Simulation summary

- Al0.6875Ga0.3125N/Al0.5625Ga0.4375N heterojunction (substrate: AlN(0001)): HSE06 + SOC (remark: this method failed a lab check: barrier for holes) ΔEv (first layer relative to the second layer) -0.0694 eV
- orthorhombic SrY2O4(001)/cubic GaAs(110) junction: r²SCAN+rVV10 W_sep 0.763 J/m2, shortest interatomic distance across the interface 1.90 Å, interface dipole (ID) -1.72 eV
- Sn(100) on Ti-ended Ti2SnC(0001) (211 MAX structure): r²SCAN+rVV10 W_sep 3.31 J/m2, work of adhesion (lesser of the work of separation and twice the metal surface energy) 1.19 J/m2, wetting angle θ 0 degrees, film–substrate separation 2.30 Å
- hexagonal Mg(0001)/tetragonal HfH2(101) junction: r²SCAN+rVV10 W_sep 1.45 J/m2, shortest interatomic distance across the interface 2.11 Å, work function difference (film minus the substrate) 0.125 eV
- Pnma PdGe(011) on Pm-3m LaPb3(111): r²SCAN+rVV10 W_sep 1.51 J/m2, shortest interatomic distance across the interface 2.75 Å, work function difference (film minus the substrate) 1.04 eV
- monoclinic HfZrO4(001) [ferroelectric hafnia (100)]/cubic MgS(100) heterostructure: r²SCAN+rVV10 with HSE06 band edges ΔEv (film relative to the substrate) -1.91 eV, ΔEc (film relative to the substrate) -0.0293 eV
- Pmmn Ag3Sn(100) on Immm CsO(011): r²SCAN+rVV10 (remark: this method failed a lab check: work of separation) W_sep 0.420 J/m2
- P63/mmc K3P(10-10) on Fd-3m MgAl2O4(111): r²SCAN+rVV10 with HSE06 band edges ΔEv (film relative to the substrate) 3.41 eV, ΔEc (film relative to the substrate) -2.99 eV